Compound, Symmetry, Case, Theory, Remark, Result
rhombohedral LaAlO3, R-3c, "As migration by the interstitial mechanism, path: the lowest for long-range travel, charge +3", r²SCAN, "rough, as the host's stress is far from linear; an unconfirmed saddle; a doubtful electronic state; not checked against measurements", energy barrier to migration with the cell volume changed hydrostatically by -1.5% 1.119 eV; energy barrier to migration with the cell volume changed hydrostatically by +1.5% 1.130 eV; migration energy at +2% biaxial strain in the (001) plane 1.161 eV
O_i close to the Si(001)–Si4O5N2 boundary, -, "2.7 Å into the amorphous Si4O5N2 from interface 1, bonded to 1 N + 1 Si at charge 0, bonded to 2 Si at charge -2", TASK, one site in one model; not converged with the cell's size; the same calculation in HSE06 missed its lab check, "E(-1/-2) − E_V, with E_V of Si 0.33 eV"
pristine Nb(110), -, "ordered monolayer of the phosphonic acid C6H7O3P (R-PO(OH)2 → RPO3H* + ½ H2, R = phenyl)", rev-vdW-DF2, "not checked against measurements; a small difference, which magnifies errors; at one density or more, a ring has leant over, and binds through its carbons; at one density or more, a proton has passed between the heads, so the equation gives their average form", "ΔE per added molecule (3.72 → 4.34 molecules/nm², ΔE < 0 favorable) -1.2 eV"
Pt, Fm-3m, "step along [011] on the (100) surface, unreconstructed, one layer high, from the vicinal (11 -1 1) surface with terraces 15.2 Å wide, for the Pt atom with 7 neighbours within 3.32 Å", GGA-PBEsol, -, outward displacement from the bulk position normal to the vicinal surface -0.21 Å; mean bond-length relaxation (d − d_bulk)/d_bulk -2.4 %; centre of gravity of the occupied d states referenced to the Fermi energy -2.65 eV
bare bixbyite Y2O3(111), -, "reaction YCl3* + PEt3(g) → YCl3(PEt3)* at a top Y atom (originally bonded to 5 O), 1.94 nm² cell", rev-vdW-DF2//r2SCAN+rVV10, not checked against measurements; a state may be metastable, ΔE of ligand uptake -0.49 eV
bare Ru(0001) surface, -, "band of the antisymmetric stretch of H bonded to Ru and Si (mixed with the symmetric stretch of H bonded to Ru and Si; 2 modes per cell) at the reacting site after the step SiH3(NiPr2) → SiH3* + NiPr2*, 1.0 nm² cell", r2SCAN+rVV10, such values missed their lab check in r2SCAN+rVV10; the product may have lower forms, position of the band's lowest-lying mode in the harmonic approximation 922 cm-1; max. harmonic freq. in the band 938 cm-1
aqueous cleavage of the Ti-N bond of Ti(OOH)(OH)2-NHTi(OH)3 (a cluster model of titanium nitride in peroxide) by HO2⁻ (keeping its O-O bond), -, "3 further explicit waters, etchant at 1 mol/L, a path on which the metal first binds the new group", LC-ωPBE-D3(BJ)/SMD//B3LYP-D4, "this method missed its lab check; the metal has fewer neighbors than in many solids, so may react far more easily than its film; the metal may hold too few waters; ωB97M-V's barriers on metals are below measured ones; forms with a further bridge, which can be much lower, were left out", largest free energy barrier at 25 °C measured from the reactants or any preceding minimum 47.3 kJ mol⁻¹; log10 of the pseudo-first-order Eyring rate constant per bond in s⁻¹ at 25 °C and 1 mol/L etchant 4.5
cyclo[C(CH2)CCHCHCH] species on the Al-terminated (110) face of D0₂₃-ZrAl3, -, -, rev-vdW-DF2, -, "shortest interfacial C–Al bond, adsorbate C to surface Al 1.98 Å; shortest interfacial C–Zr bond, adsorbate C to surface Zr 2.88 Å; d_max(C-C) within the adsorbate 1.49 Å"
HF2⁻-mediated Si–N bond breaking with NH4⁺ participation in the SiCN model compound Si(CH3)(NH2)2-NHSiH3 in water, -, "3 further explicit waters, etchant at 1 mol/L, its parts already together, associative path", LC-ωPBE-D3(BJ)/SMD//B3LYP-D4, this method missed its lab check, ΔG of the product complex vs. separated reactants (25 °C) -40.5 kJ mol⁻¹
amorphous Ga-Zn-O with Ga:Zn = 5:1, -, "O atom (bonded to 3 Ga; 3.53 Å from the defect) at interstitial H (charge +1; as a hydroxyl; nearest metals Ga at 2.4 Å, Ga at 2.5 Å, Ga at 2.7 Å, Ga at 3.1 Å and Ga at 3.4 Å)", r²SCAN, "not checked against measurements; a learned potential made the glass; includes a lasting rearrangement of the glass; without the cell's charged background, about 0.2 eV higher per unit of positive charge; with the core hole its sign may differ", "initial-state O 1s binding energy relative to the average for oxygen in the defect-free film 0.07 eV; O 1s binding energy shift in the initial-state approximation, relative to the same atom without the defect 0.11 eV"
amorphous In-Ga-Zn oxide (In:Ga:Zn = 4:1:1), -, "O atom (bonded to 2 In, 1 Ga and 1 Zn at 1.99 to 2.17 Å), defect-free, quenched sample 5", r2SCAN with semicore states, "such values missed their lab check; a learned potential made the glass; the sign means little, as η is near 1", ¹⁷O quadrupole coupling constant (C_Q) -1.99 MHz
a shorted capacitor of wurtzite Al0.67Sc0.33N (0001) between Mo(110) electrodes, -, "8 cation planes thick, ordered alloy with zigzag chains of the rarer cation, bcc Mo strained to fit the film, single domain, with 1/3 O added for each outermost cation at its top interface, at the bottom electrode", LDA on r2SCAN+rVV10 geometries, the same calculation in r2SCAN+rVV10 missed its lab check; an interface reacted; includes any change in the interface's bonding, ΔΦ_B for electrons (P away from electrode − P toward electrode) -0.38 eV
reaction ScCp2Cl* → ScCp2* + Cl* on Al/Sc-terminated Al3Sc(111) precovered with 10.3 Sc per nm², -, 2.03 nm² cell, RPBE//rev-vdW-DF2, the program warned about an electronic state, "E_a,app (from the gas-phase reactant) -1.19 eV"
an O vacancy with added 2 F near the interface of amorphous Al2O3 on monolayer WSe2, -, 1.7 Å into the amorphous Al2O3 from interface 1, r2SCAN+rVV10, one site in one model; not checked against measurements, "total energy gain from adding 2 free F atoms, charge state 0 throughout 11.92 eV; binding energy (positive if bound) relative to 2 free F atoms (Fermi level at the VBM of monolayer WSe2) 11.92 eV; binding energy (positive if bound) relative to 2 free F atoms (Fermi level at mid-gap of monolayer WSe2) 11.92 eV; binding energy (positive if bound) relative to 2 free F atoms (Fermi level at the CBM of monolayer WSe2) 11.92 eV"
Ge(100)-(2×1) slab with one OH at the same end of every dimer in a row and one H at the opposite end, -, "O atom (in HO4Ru; bonded to Ru) of reacted RuO4 (turned into HO4Ru (with H from the slab, on Ge)), coverage 0.78 per nm²", PBEsol ΔSCF on r2SCAN+rVV10 geometries, "its lab check passed, but had no case like this; other products may be lower; less sure, as electrons probably drifted into a level that the hole pulls down", "O 1s core ionization energy (relative to the vacuum level of the surface with no adsorbate, calibrated using one experimental peak) 535.41 eV"
the reaction HCHO* → CH2* + O* on Mo(110) precovered with 3.6 PF3 per nm², -, 1.12 nm² cell, rev-vdW-DF2, this method missed its lab check on clean surfaces' barriers, "activation energy from the adsorbed reactant 0.46 eV; reverse activation barrier from the separately adsorbed products 2.01 eV; transition-state energy relative to that on the clean surface, both referenced to the gas phase -0.02 eV"
hydroxylated anatase TiO2(001) at a terminal OH coverage of 4.7 nm⁻², -, "surface Ti atom (bonded to 6 O; 1.5 Å below the adsorbate-free surface's top heavy atom) beside intact adsorbed SiHCl3, coverage 0.78 per nm²", PBEsol ΔSCF on r2SCAN+rVV10 geometries, "its lab check passed, but had no case like this; the real surface's full reconstruction is left out; less sure for a transition metal in a compound", Ti 2p3/2 BE shift from the substrate signal -0.15 eV
amorphous SiO2 with 4.1 OH per nm², -, "etch step (*O)Si(OH)3 + H2O(g) → *OH + Si(OH)4(g) (H2O breaking the last Si-O back bond, with a neighbouring group of the surface as the proton's relay; once the site has reacted with 1 H2O), at a site where one Si atom starts bonded to O at 1.61, O at 1.62, O at 1.63, O at 1.64 Å, 1.45 nm² cell", HSE06-D3(BJ)//r2SCAN+rVV10, "r2SCAN+rVV10 missed its lab check on barriers; a higher saddle may lie on the way; one patch of a glass that a learned potential made; one site of one small amorphous model; the surface is metastable, as it has a lower form", "ΔE‡ relative to the adsorbed state 1.45 eV; effective barrier including desorption, defined as the largest rise from any state to a later state 1.59 eV"
the gas-phase dissociative electron attachment e⁻ + In(NH2)(NHtBu)2 → In(NH2)(NHtBu)⁻ + NHtBu, -, -, PBE0-D3(BJ)//ωB97X-D3(BJ), not checked against measurements, 0 K thermochemical limit for the reaction 0.86 eV
amorphous CaMgSi2O6, -, one N2 molecule, r2SCAN on r2SCAN+rVV10 geometries, not checked against measurements; a learned potential made the glass, "solution energy E_sol at the lowest-energy site (gas-phase reference, negative = bound, median over 5 simulation cells) 0.79 eV"
"β-Si3N4(10-10) (clean starting surface, H(ads) surface density 3.0 nm⁻²)", -, 1.32 nm² cell, r2SCAN+rVV10, "a rebuilt layer, which a real surface needn't reach; from a provisional projection", "avg. ICOHP (N–Si back bonds, intact), before modification, surface N binding 1 added H -10.63 eV; ICOHP_avg,after of retained N–Si back bonds for surface N coordinated by 1 added H -8.62 eV"
otherwise hydrogen-covered silicon (001)-(2×1) surface with SB steps in the rebonded configuration, -, "reaction CH3* + H* → CH4(g) (recombinative desorption) at the two atoms of the upper terrace's last dimer (Si-CH3 and Si-H), 4.73 nm² cell", r2SCAN+rVV10, this method missed its lab check on barriers; a bare dimer is flat rather than buckled in some state, E_a 2.85 eV; backward barrier from the adsorbed products 1.13 eV
"O-transfer step from adsorbed CCHCO to the Ir(100) surface, CCHCO* → CCHC* + O*", -, -, rev-vdW-DF2, -, "length of the breaking C-O bond in the transition state 2.06 Å; absolute value of the transition-state imaginary frequency, frozen slab 332 cm-1; net Bader charge of the adsorbate at the transition state -1.10 e; zero-point energy correction to the forward activation energy -0.05 eV"
bare β-Ga2O3(010), -, "C atom (bonded to 3 H and Si; C-Si 1.88 Å) of intact adsorbed SiMe2(NMe2)2, coverage 0.73 per nm²", PBEsol ΔSCF on r2SCAN+rVV10 geometries, "its lab check passed, but had no case like this; the surface is metastable, as it has a lower form; at best metastable, as a reacted form is lower", "C 1s core ionization energy (relative to the vacuum level of the surface with no adsorbate, calibrated using one experimental peak) 291.10 eV"